Computed values

Formula & Symmetry & Case & Functional & Remark & Result \\
\hline
amorphous phase of Zr$_2$Al$_2$O$_7$ & - & reaction Zr-O + H2O → Zr-OH + H-O of one molecule with one Zr-O bond, at one 2.28 Å bond picked as typical, with the attacked Zr bonded to 8 O, and the leaving O to 2 Al and 2 Zr at angles of 99°, 102° and 135° to the bond & rev-vdW-DF2 on r2SCAN+rVV10 geometries & barely checked against measurements; a learned potential made the glass; other bonds change too; probably about 0.2 eV too low, to judge by coupled cluster on molecules; the search is unsure in glasses with a metal; the highest of 2 saddles; the attacked bond doesn't fully break; a higher saddle may lie on the way & barrier height ΔE‡ relative to the infinitely separated molecule and glass 2.30 eV; activation energy E$_a$ from the lowest-energy pre-reaction state at the bond 0.31 eV \\
Re-for-B substitution in a suspended h-BN monolayer & - & - & hybrid DFT (HSE06) & depends on the cell's size; a hybrid suits the metal reservoir poorly; a lower bound, as the guest's own compounds aren't counted; not checked against measurements & B-rich formation energy for charge state q = 0, with rhenium supplied from its hcp metal 8.67 eV; N-rich formation energy for charge state q = 0, with rhenium supplied from its hcp metal 6.00 eV \\
rhenium & P6$_{3}$/mmc, no. 194 & Sn on Re's site at the I2 stacking fault on (0001) & DFT (r2SCAN) & this method missed its lab check; the reference site may not be converged & change in fault energy per 1% of sites, estimated for a dilute random solid solution 0.8 mJ/m² \\
intermediate minimum on the potential energy surface for the gas-phase ligand exchange MoBr$_4$ + Al(CH$_3$)$_2$Cl → MoBr$_3$Cl + Al(CH$_3$)$_2$Br & - & triplet, with both the old and the new bonds & PBE0-D3(BJ)//ωB97X-D3(BJ) & not checked against measurements & ΔH_298 with respect to the isolated reactants -75.6 kJ/mol \\
Σ51 (117)[1-10] symmetric tilt grain boundary in diamond-cubic Ge & - & - & DFT (r2SCAN) & not checked against measurements & bulk cleavage energy on the grain boundary planes 2.77 J/m2 \\
amorphous SiN:H containing 20 at.% hydrogen (modeled as Si$_{44}$N$_{62}$H$_{26}$) & - & reaction Si-H + HBr → Si-Br + H2 of one molecule with one Si-H bond, at one 1.48 Å bond picked for a low product, with the attacked Si bonded to 1 H and 3 N, and the leaving H to 1 Si & transition-state theory on r2SCAN+rVV10 & not checked against measurements; the glass is a bond-switching model; no tunnelling or back reaction & log10 of the pre-exponential factor in s⁻¹ at 900 °C, including the zero-point contribution 12.8 \\
3-layer stack of InSe in AbbA BaaB AbbA stacking & - & sites lettered from the bottom, anions in capitals & r2SCAN+rVV10 & not checked against measurements & average electrostatic potential at the atoms of layer 2 relative to those of layer 1 (layers numbered from the bottom) 12.8 mV; electron transfer into layer 2 from the underlying layer 1 -0.10 ×10¹² cm⁻²; average electrostatic potential at the atoms of layer 3 relative to those of layer 2 (layers numbered from the bottom) -12.8 mV; electron transfer into layer 3 from the underlying layer 2 0.10 ×10¹² cm⁻² \\
CuAu-ordered GaAlAs2 & P-4m2 & Be on Ga's site, an ordered alloy, with the pure elements as reservoirs & rev-vdW-DF2 with HSE06 band edges & not checked against measurements & formation energy with the Fermi level at midgap 0.14 eV; thermodynamically stable charge state at E$_F$ = E$_{VBM}$ + E$_g$/2 -1 e \\